Calculated properties

full-Heusler TaFe2Al (Fm-3m, no. 225) (under biaxial strain of +1.6% in the (110) plane) was studied in mBEEF, where its strain energy E_s equals 9.531 meV atom⁻¹ and its ⟨σ_∥⟩ (tension positive) equals 7.692 GPa.
double perovskite Sr2AlTaO6 (Fm-3m, no. 225) (-2.4% uniaxial deformation along [001]) was studied in BEEF-vdW, where its strain energy E_s equals 5.531 meV atom⁻¹ and its σ (uniaxial, tension positive) equals -6.110 GPa.
SrCaAuSb (F-43m) (+0.75% uniaxial strain along [100]) was studied in LDA, where its strain energy E_s equals 0.254 meV atom⁻¹ and its σ (uniaxial, tension positive) equals 0.453 GPa.
Within PBEsol, rock-salt NaBr (applied [110]–[001] shear of +1.12%) is found to have a strain energy E_s of 0.108 meV atom⁻¹ and a σ_shear of 0.103 GPa.